[GGA-PBEsol] RuWMoO8 (space group Cm, No. 8), +1.5% biaxial strain in the (100) plane: largest W–ligand distance in the first coordination shell = 2.060 Å, perpendicular strain ε⊥ along the (100) normal = -0.810 %
[r²SCAN] WRu2Pt (space group Amm2, No. 38), -1% biaxial strain in the (001) plane: largest W–ligand distance in the first coordination shell = 2.960 Å, perpendicular strain ε⊥ along the (001) normal = 1.004 %
[r²SCAN] CrWN2 (space group Pmm2, No. 25), +0.8% biaxial strain in the (001) plane: largest W–ligand distance in the first coordination shell = 2.150 Å, perpendicular strain ε⊥ along the (001) normal = -0.490 %
[r²SCAN] W3MoSi2 (space group Fmm2, No. 42), -2% uniaxial strain along [100]: largest W–ligand distance in the first coordination shell = 3.207 Å, average lateral strain = 0.569 %
[HSE] Sr2MnWO6 (space group P21/c, No. 14), +1.6% biaxial strain in the (100) plane (remark: not the ground state): largest W–ligand distance in the first coordination shell = 1.923 Å, perpendicular strain ε⊥ along the (100) normal = -1.220 %
[r²SCAN] WTiSi2 (space group Pmn21), -1.2% biaxial strain in the (010) plane: largest W–ligand distance in the first coordination shell = 2.560 Å, perpendicular strain ε⊥ along the (010) normal = 1.165 %
[r²SCAN] WNi2 (space group Cmcm): largest W–ligand distance in the first coordination shell = 2.604 Å
[r²SCAN] W5Te8 (space group C2/m), -1.5% uniaxial strain along [001]: largest W–ligand distance in the first coordination shell = 3.045 Å, average lateral strain = 0.341 %
[r²SCAN] NbWCN (space group Pm, No. 6), -1.5% biaxial strain in the (001) plane: largest W–ligand distance in the first coordination shell = 2.102 Å, perpendicular strain ε⊥ along the (001) normal = 1.123 %
[r2SCAN+rVV10] WOCl2 (space group C2/m, No. 12), at 1.5 GPa: largest W–ligand distance in the first coordination shell = 1.891 Å, volumetric change = -3.973 %
[r²SCAN] NbW4Mo2 (space group Cm, No. 8), +3% biaxial strain in the (001) plane: largest W–ligand distance in the first coordination shell = 3.305 Å, perpendicular strain ε⊥ along the (001) normal = -2.343 %
[r²SCAN] V9MoW (space group Cm, No. 8), at 4.5 GPa: largest W–ligand distance in the first coordination shell = 3.041 Å, volumetric change = -2.030 %
[r²SCAN] WCoRu3 (space group Cm, No. 8), -0.5% uniaxial strain along [001]: largest W–ligand distance in the first coordination shell = 2.722 Å, average lateral strain = 0.180 %
[r²SCAN] Mo2WPt6Cu3 (space group Cmmm): largest W–ligand distance in the first coordination shell = 2.774 Å
[r²SCAN] WMo (space group Cmm2, No. 35), +2% biaxial strain in the (001) plane: largest W–ligand distance in the first coordination shell = 2.797 Å, perpendicular strain ε⊥ along the (001) normal = -1.707 %
[r²SCAN] Ta6NbWC4N4 (space group Fmm2, No. 42), -1% uniaxial strain along [010]: largest W–ligand distance in the first coordination shell = 2.237 Å, average lateral strain = 0.221 %